Simulation summary

transition-state theory on r2SCAN+rVV10 predicts that the reaction [C8H17O3P]H* + HfCp(NMe2)3 → [C8H17O3P]Hf(C5H5)(NMe2)2* + HNMe2 (HfCp(NMe2)3 = (cyclopentadienyl)tris(dimethylamido)hafnium) at a full inhibitor layer of octylphosphonic acid (bound by OctPO3H2 + OH* → PC8H18O3* + H2O; 4.1 per nm²) on a-SiO2 with an OH site density of 4.1 sites/nm² (1.45 nm² surface unit cell, gas-phase pressure of 10 Pa) (remark: not checked against measurements; from a constrained structure, not a true saddle; one patch of a glass that a learned potential made; the final products' energy is unknown; the slab has a lower form; with estimated vibrations) has a log10(r_net / s⁻¹) per site at 150 °C, competing reactions neglected of -52.2, a log10(r_net / s⁻¹) per site at 250 °C, competing reactions neglected of -43.2 and a log10(r_net / s⁻¹) per site at 350 °C, competing reactions neglected of -37.1. transition-state theory on HSE06-D3(BJ)//r2SCAN+rVV10 predicts that the reaction O-[C3H9Si]* + LaCp3 → O-La(C5H5)2* + [C3H9Si]C5H5 (LaCp3 = tris(cyclopentadienyl)lanthanum) at a full inhibitor layer of (dimethylamino)trimethylsilane (bound by SiMe3(NMe2) + H* → SiC3H9* + C2H7N; 2.5 per nm²), less one molecule per cell, on a-HfO2 with an OH site density of 6.7 sites/nm² (1.19 nm² surface unit cell, gas-phase pressure of 10 Pa) (remark: not checked against measurements; a spectator ligand has slipped on or left its metal; one patch of a glass that a learned potential made; with estimated vibrations) has a log10(r_net / s⁻¹) per site at 150 °C, competing reactions neglected of -18.1, a log10(r_net / s⁻¹) per site at 250 °C, competing reactions neglected of -13.2 and a log10(r_net / s⁻¹) per site at 350 °C, competing reactions neglected of -11.4. transition-state theory on rev-vdW-DF2//r2SCAN+rVV10 gives the reaction [C6H5N]H* + Ru(EtCp)2 → [C6H5N]Ru(EtCp)* + EtCpH (Ru(EtCp)2 = bis(ethylcyclopentadienyl)ruthenium) at a full inhibitor layer of aniline (bound by aniline → C6H6N* + ½ H2; 3.5 per nm²) on W(110) + (2×1)-O(3-fold hollow) at θ = 1/2 (1.70 nm² surface unit cell, gas-phase pressure of 10 Pa) (remark: not checked against measurements; from a constrained structure, not a true saddle; the final products' energy is unknown; with estimated vibrations) a log10(r_net / s⁻¹) per site at 150 °C, competing reactions neglected of -62.7, a log10(r_net / s⁻¹) per site at 250 °C, competing reactions neglected of -50.9 and a log10(r_net / s⁻¹) per site at 350 °C, competing reactions neglected of -42.8. transition-state theory on HSE06-D3(BJ)//r2SCAN+rVV10 predicts that the reaction [C4H9S]* + Hf(NMe2)4 → NMe2* + [C4H9S]Hf(NMe2)3 (Hf(NMe2)4 = tetrakis(dimethylamido)hafnium) at a full inhibitor layer of butanethiol (bound by BuSH + NH2* → C4H9S* + NH3; 3.4 per nm²) on Si(100)-(2×1), with one NH2 and one H on each dimer, and every NH2 on the same side of the row (1.18 nm² cell, gas at 10 Pa) (remark: not checked against measurements; with estimated vibrations) has a log10(r_net / s⁻¹) per site at 150 °C, competing reactions neglected of -25.0, a log10(r_net / s⁻¹) per site at 250 °C, competing reactions neglected of -21.3 and a log10(r_net / s⁻¹) per site at 350 °C, competing reactions neglected of -18.7. transition-state theory on HSE06-D3(BJ)//r2SCAN+rVV10 gives the reaction Ru(tmm)(CO)3 → RuC7H6O3* (in which the surface's O-H bond parts; Ru(tmm)(CO)3 = tricarbonyl(trimethylenemethane)ruthenium) at a full inhibitor layer of (dimethylamino)trimethylsilane (bound by SiMe3(NMe2) + H* → SiC3H9* + C2H7N; 2.8 per nm²) on (0001) facet of wurtzite-type ZnO bearing 5.6 bridging hydroxyl (OH) groups per square nanometer (1.44 nm² surface unit cell, gas-phase pressure of 10 Pa) (remark: not checked against measurements; the polar slab has an unscreened field; the product can fall back, so it assumes a further step that takes 1 s; with estimated vibrations) a log10(r_net / s⁻¹) per site at 150 °C, competing reactions neglected of -27.8, a log10(r_net / s⁻¹) per site at 250 °C, competing reactions neglected of -25.4 and a log10(r_net / s⁻¹) per site at 350 °C, competing reactions neglected of -23.8. transition-state theory on optB88-vdW//r2SCAN+rVV10 predicts that the reaction O-[C6H11]* + Ru(EtCp)2 → O-Ru(EtCp)* + [C6H11]EtCp (Ru(EtCp)2 = bis(ethylcyclopentadienyl)ruthenium) at a full inhibitor layer of 3-hexyne (bound by hexyne + H* → C6H11*; 2.7 per nm²), less one molecule per cell, on amorphous WO3 surface bearing 4.1 OH groups per square nanometer, a model of the native oxide on W metal (1.46 nm² surface unit cell, gas-phase pressure of 10 Pa) (remark: not checked against measurements; from a constrained structure, not a true saddle; one patch of a glass that a learned potential made; the final products' energy is unknown; with estimated vibrations) has a log10(r_net / s⁻¹) per site at 150 °C, competing reactions neglected of -48.7, a log10(r_net / s⁻¹) per site at 250 °C, competing reactions neglected of -39.5 and a log10(r_net / s⁻¹) per site at 350 °C, competing reactions neglected of -33.4. transition-state theory on rev-vdW-DF2//r2SCAN+rVV10 predicts that the reaction [C3H3N2]* + Ru(EtCp)2 → EtCp* + [C3H3N2]Ru(EtCp)* (Ru(EtCp)2 = bis(ethylcyclopentadienyl)ruthenium) at a full inhibitor layer of imidazole (bound by imidazole → C3H3N2* + ½ H2; 3.9 per nm²), less one molecule per cell, on clean TiN(100) (1.78 nm² surface unit cell, gas-phase pressure of 10 Pa) (remark: not checked against measurements; a lower path may exist; from a constrained structure, not a true saddle; the constraint may raise the top; the product can fall back, so it assumes a further step that takes 1 s; with estimated vibrations) has a log10(r_net / s⁻¹) per site at 150 °C, competing reactions neglected of -15.3, a log10(r_net / s⁻¹) per site at 250 °C, competing reactions neglected of -13.9 and a log10(r_net / s⁻¹) per site at 350 °C, competing reactions neglected of -13.9. transition-state theory on HSE06-D3(BJ)//r2SCAN+rVV10 gives the reaction Ru(chd)(CO)2* + H2 → Ru(chd)(CO)(H2)* + CO on amorphous Ta2O5 with 4.7 OH per nm², carrying the product of Ru(chd)(CO)3 → Ru(chd)(CO)2* + CO (1.27 nm² cell, gas at 10 Pa) (remark: not checked against measurements; one patch of a glass that a learned potential made; the ligand could probably leave far faster unaided; the precursor's own reaction is doubtful; the slab has a lower form; with estimated vibrations) a log10(r_net / s⁻¹) per site at 150 °C, competing reactions neglected of -15.5, a log10(r_net / s⁻¹) per site at 250 °C, competing reactions neglected of -11.8, a log10(r_net / s⁻¹) per site at 350 °C, competing reactions neglected of -9.3 and a log10(r_net / s⁻¹) per site at 450 °C, competing reactions neglected of -7.5. transition-state theory on optB88-vdW//r2SCAN+rVV10 predicts that the reaction Zr(NMe2)4 → Zr(NMe2)3* + NMe2* (Zr(NMe2)4 = tetrakis(dimethylamido)zirconium) at a full inhibitor layer of acetylacetone (enol) (bound by Hacac + OH* → C5H7O2* + H2O; 3.0 per nm²) on hydroxylated m-ZrO2(-111) slab carrying 4.5 bridging OH per nm² (1.33 nm² surface unit cell, gas-phase pressure of 10 Pa) (remark: not checked against measurements; from a constrained structure, not a true saddle; the final products' energy is unknown; with estimated vibrations) has a log10(r_net / s⁻¹) per site at 150 °C, competing reactions neglected of -46.9, a log10(r_net / s⁻¹) per site at 250 °C, competing reactions neglected of -39.5 and a log10(r_net / s⁻¹) per site at 350 °C, competing reactions neglected of -34.5. transition-state theory on rev-vdW-DF2//r2SCAN+rVV10 gives the reaction Rh(acac)3 → Rh(acac)2* + acac* (Rh(acac)3 = tris(acetylacetonato)rhodium) at a full inhibitor layer of aniline (bound by aniline → C6H6N* + ½ H2; 1.9 per nm²) on bare ruthenium(0001) (1.57 nm² surface unit cell, gas-phase pressure of 10 Pa) (remark: not checked against measurements; with estimated vibrations) a log10(r_net / s⁻¹) per site at 150 °C, competing reactions neglected of -22.2, a log10(r_net / s⁻¹) per site at 250 °C, competing reactions neglected of -19.1 and a log10(r_net / s⁻¹) per site at 350 °C, competing reactions neglected of -17.7. transition-state theory on HSE06-D3(BJ)//r2SCAN+rVV10 predicts that the reaction Ru(EtCp)2 → C14H17Ru* + H* (by C-H scission; Ru(EtCp)2 = bis(ethylcyclopentadienyl)ruthenium) at a full inhibitor layer of pyridine (bound by pyridine → C5H4N* + H*; 2.0 per nm²), less one molecule per cell, on a-MoO3 surface (4.1 OH nm⁻²) representing the native oxide of molybdenum (1.46 nm² surface unit cell, gas-phase pressure of 10 Pa) (remark: not checked against measurements; an unconfirmed saddle; its electronic state is in doubt; one patch of a glass that a learned potential made; the product can fall back, so it assumes a further step that takes 1 s; with estimated vibrations) has a log10(r_net / s⁻¹) per site at 150 °C, competing reactions neglected of -25.3, a log10(r_net / s⁻¹) per site at 250 °C, competing reactions neglected of -23.1 and a log10(r_net / s⁻¹) per site at 350 °C, competing reactions neglected of -21.6. transition-state theory on r2SCAN+rVV10 predicts that the reaction C8H18O3P* + H* → C8H18 + HO3P* at a full inhibitor layer of octylphosphonic acid (bound by OctPO3H2 + NH2* → PC8H18O3* + NH3; 4.3 per nm²) on amorphous Si3N4 with 4.3 NH2 and 4.3 NH per 100 Å² of surface (simulation cell cross-section 1.16 nm²) (remark: this method missed its lab check on layers' densities and losses; its edge-sharing tetrahedra may be unusually reactive; one patch of a glass that a learned potential made; other bonds change too; the slab has a lower form) has a log10(r_net / s⁻¹) per site at 150 °C, competing reactions neglected of -19.3, a log10(r_net / s⁻¹) per site at 250 °C, competing reactions neglected of -13.0, a log10(r_net / s⁻¹) per site at 350 °C, competing reactions neglected of -8.7 and a log10(r_net / s⁻¹) per site at 450 °C, competing reactions neglected of -5.6.